Calculated properties

Task: estimate the PET-OMAD-S (machine-learned potential) result for WN (No. 194).
Answer: ΔE (vs. P63mc phase) 13.59 meV per atom

Q: What does LDA give for SnC (No. 187) (remark: doubtful: it includes the strain energy of another functional's geometry)?
A: The ΔE (vs. P63mc phase) is 802.6 meV per atom.